First-principles data

Na2SrAg2As2 (R-3m) / DFT (r2SCAN) / mean Bader charge on sodium atoms 0.80 e / mean Bader charge on strontium atoms 1.46 e / mean Bader charge on silver atoms -0.27 e / mean Bader charge on arsenic atoms -1.26 e
monoclinic NaTl₂CeBr₆ (P2₁/c) / r2SCAN+U / mean Bader charge on sodium atoms 0.88 e / mean Bader charge on thallium atoms 0.72 e / mean Bader charge on cerium atoms 1.99 e / mean Bader charge on bromine atoms -0.72 e
orthorhombic Li₃Sr₂NbN₄ (Pnnm) / DFT (r2SCAN) / mean Bader charge on lithium atoms 0.86 e / mean Bader charge on strontium atoms 1.44 e / mean Bader charge on niobium atoms 2.15 e / mean Bader charge on nitrogen atoms -1.90 e
tetragonal Nb₅Al₂Sb (I4/mcm) / DFT (r2SCAN) / mean Bader charge on niobium atoms 0.36 e / mean Bader charge on aluminum atoms -0.27 e / mean Bader charge on antimony atoms -1.27 e
orthorhombic Ca₂Ni₂Rh₃B₄ (Fmmm) / DFT (r2SCAN) / mean Bader charge on calcium atoms 1.41 e / mean Bader charge on nickel atoms -0.03 e / mean Bader charge on rhodium atoms -0.67 e / mean Bader charge on boron atoms -0.19 e
rhombohedral RbBr₂Cl (R3m) / r2SCAN+rVV10 / mean Bader charge on rubidium atoms 0.88 e / mean Bader charge on bromine atoms -0.18 e / mean Bader charge on chlorine atoms -0.52 e
B8 BeSe / DFT (r2SCAN) / mean Bader charge on beryllium atoms 1.63 e / mean Bader charge on selenium atoms -1.63 e
rhombohedral NiPt₃B (R3̄m) / DFT (r2SCAN) / mean Bader charge on nickel atoms 0.50 e / mean Bader charge on platinum atoms -0.34 e / mean Bader charge on boron atoms 0.53 e
monoclinic V₃CrRh (C2/m) / DFT (r2SCAN) / mean Bader charge on vanadium atoms 0.53 e / mean Bader charge on chromium atoms -0.23 e / mean Bader charge on rhodium atoms -1.36 e
tetragonal LaCo₂As₂ (P4/nmm) / DFT (r2SCAN) / mean Bader charge on lanthanum atoms 1.53 e / mean Bader charge on cobalt atoms -0.08 e / mean Bader charge on arsenic atoms -0.69 e
triclinic C₁₀H₂₈Co₂N₂O₁₈ (P1̄) / r2SCAN+U+rVV10 / mean Bader charge on nitrogen atoms -0.52 e / mean Bader charge on hydrogen atoms 0.41 e / mean Bader charge on cobalt atoms 1.47 e / mean Bader charge on carbon atoms 0.84 e / mean Bader charge on oxygen atoms -1.21 e
Li2BiS3 (P-1) / DFT (r2SCAN) / mean Bader charge on lithium atoms 0.89 e / mean Bader charge on bismuth atoms 1.30 e / mean Bader charge on sulfur atoms -1.03 e
hexagonal Hf₆RhAl₂ (P6̄2m) / DFT (r2SCAN) / mean Bader charge on hafnium atoms 0.84 e / mean Bader charge on rhodium atoms -2.36 e / mean Bader charge on aluminum atoms -1.33 e
hexagonal Ba₂Mg₁₂Ag₇ (P6̄) / DFT (r2SCAN) / mean Bader charge on barium atoms 1.14 e / mean Bader charge on magnesium atoms 1.32 e / mean Bader charge on silver atoms -2.59 e
monoclinic V₃O₃(PO₄)₂ (P2₁/c) / r2SCAN+U / mean Bader charge on vanadium atoms 2.26 e / mean Bader charge on phosphorus atoms 3.90 e / mean Bader charge on oxygen atoms -1.33 e
monoclinic Sr₂Mg₃Rh₂ (C2/m) / DFT (r2SCAN) / mean Bader charge on strontium atoms 1.23 e / mean Bader charge on magnesium atoms 1.15 e / mean Bader charge on rhodium atoms -2.96 e
rhombohedral CsYBe₂F₈ (R32) / DFT (r2SCAN) / mean Bader charge on cesium atoms 0.95 e / mean Bader charge on yttrium atoms 2.43 e / mean Bader charge on beryllium atoms 1.78 e / mean Bader charge on fluorine atoms -0.87 e
tetragonal Pd₇Bi₂ (P4₂/mnm) / DFT (r2SCAN) / mean Bader charge on palladium atoms -0.19 e / mean Bader charge on bismuth atoms 0.66 e
HfRhPdAu (Pmmm) / DFT (r2SCAN) / mean Bader charge on hafnium atoms 1.86 e / mean Bader charge on rhodium atoms -0.62 e / mean Bader charge on palladium atoms -0.50 e / mean Bader charge on gold atoms -0.74 e
tetragonal Tl₈Bi (I4/mmm) / DFT (r2SCAN) / mean Bader charge on thallium atoms 0.03 e / mean Bader charge on bismuth atoms -0.27 e
HgZnF6 (P-1) / DFT (r2SCAN) / mean Bader charge on mercury atoms 1.84 e / mean Bader charge on zinc atoms 1.65 e / mean Bader charge on fluorine atoms -0.58 e
orthorhombic La₂In₃Bi₃ (Pmmm) / r2SCAN+rVV10 / mean Bader charge on lanthanum atoms 1.36 e / mean Bader charge on indium atoms -0.25 e / mean Bader charge on bismuth atoms -0.66 e
tetragonal La₂MgNi₃P₄ (P4̄m2) / DFT (r2SCAN) / mean Bader charge on lanthanum atoms 1.57 e / mean Bader charge on magnesium atoms 1.62 e / mean Bader charge on nickel atoms -0.11 e / mean Bader charge on phosphorus atoms -1.11 e
trigonal Rb₃Ag₂NpBr₉ (P3̄m1) / r2SCAN+U / mean Bader charge on rubidium atoms 0.89 e / mean Bader charge on silver atoms 0.54 e / mean Bader charge on neptunium atoms 2.13 e / mean Bader charge on bromine atoms -0.65 e